Formula	System	Functional	Remark	Mean length of the intact back bonds to In before the modification (surface O bonded to 1 H of the added atoms) [Å]	Mean length of the intact back bonds to In after the modification (surface O bonded to 1 H of the added atoms) [Å]
initially clean bixbyite In₂O₃(111) after adsorption of 6.8 HCl/nm²	simulation cell with a 1.78 nm² cross-section parallel to the surface	r2SCAN+rVV10	a rebuilt layer, which a real surface needn't reach	2.148	2.216